{"formula": "CsBi₄Te₆ (caesium bismuth telluride)", "sg": "C2/m, no. 12", "case": "under biaxial strain of +2% in the (100) plane, other dimensions fixed", "xc": "DFT-r2SCAN", "theoretical direct band gap [eV]": 0.683, "experimental value": "unstrained CsBi4Te6 (C2/m): band gap = 0.1 eV (approximate value)"}
{"formula": "Mo3 Nb2", "sg": "C2/m, no. 12", "xc": "MACE-MPA-0 (machine-learned potential)", "E_form [eV atom⁻¹]": -0.07}
{"formula": "Cu5Al7", "sg": "Amm2", "xc": "HSE12", "DOS near EF (about ±0.4 eV) [states/eV per atom]": 0.250}
{"formula": "PbMgLa2O5", "sg": "Immm", "xc": "DFT-r2SCAN", "hole effective mass (harmonic mean over directions) [m0]": 0.926}
{"formula": "Cs1 La2 O4 Rb1", "sg": "P6̄m2, no. 187", "xc": "MACE-MPA-0 (machine-learned potential)", "E_form [eV atom⁻¹]": -2.73}
{"formula": "Cu1 Ir3 N1", "sg": "Pm3̄m, no. 221", "xc": "rSCAN", "DOS near EF (about ±0.2 eV) [states/eV per atom]": 0.636}
{"formula": "Ir2 Mo1", "sg": "P6/mmm, no. 191", "case": "in the MoNi₂ lattice", "xc": "TPSS", "DOS near EF (about ±0.2 eV) [states/eV per atom]": 0.684}
{"formula": "Mo2 Re1 S8 W1", "case": "sheet, uniaxial Δa/a0 = +2% at fixed transverse dimensions, with a the shortest lattice vector", "xc": "DFT-r2SCAN", "mean nearest-neighbor separation [Å]": 2.395, "vertical height h between the lowest and highest atoms [Å]": 3.064, "minimum first-shell distance around S [Å]": 2.380, "longest center-to-vertex distance in the S coordination polyhedron [Å]": 2.428}